Q: What does HSE06 give for AlRhIrMg in F-43m, No. 216 (+3% biaxial strain parallel to (001), zero out-of-plane strain)?
A: The calculated E_g is 0.0 eV.

Task: estimate the r2SCAN+rVV10 result for Sn3Si5C8 in P3m1 (on the lattice of Ge3Si5C8).
Answer: calculated E_g 0.0 eV

Q: What does sX-LDA give for TaCu2LiSeS3 in Cm, No. 8?
A: The calculated E_g is 2.5 eV.

Task: estimate the HSE06 result for CuHg2GaSe3S in Cm (Cm order with 67% unlike pairs).
Answer: calculated E_g 0.6 eV

Task: estimate the r2SCAN+D3(BJ) result for C2H7N3S2 in P-1.
Answer: calculated E_g 1.7 eV

Task: estimate the rev-vdW-DF2 result for ZrTe2 in P63mc, No. 186 ([11-20] axis strained uniaxially by +1.2%).
Answer: calculated E_g 0.0 eV

Task: estimate the PBEsol result for Mg3BeS4 in P-43m, No. 215.
Answer: calculated E_g 3.4 eV

Task: estimate the HSE06+D3 result for C8H9NOS in P-1, No. 2 (under 3 GPa).
Answer: calculated E_g 4.4 eV

Q: What does PBEsol+DMFT give for InMoN2 in R-3m?
A: The calculated E_g is 0.0 eV.

Task: estimate the r2SCAN result for Pt2FeTi in I4/mmm, No. 139.
Answer: calculated E_g 0.0 eV

Task: estimate the r2SCAN result for CdKRbO2 in I4mm, No. 107 (+3% biaxial strain parallel to (001), zero out-of-plane strain).
Answer: calculated E_g 2.0 eV

Q: What does SCAN give for AlTi3N in Pm-3m, No. 221 ([001] axis strained uniaxially by +1.2%)?
A: The calculated E_g is 0.0 eV.